Computed values

[PBE0] potassium lithium niobium oxide KLiNb2O6 [R3]: calculated band gap = 4.9 eV
[PET-MAD-S 1.6+D3(BJ) (machine-learned potential)] Ge4Si [C2/m], neutral Si vacancy, 30-atom cell, Si-rich: ΔEf = 2.5 eV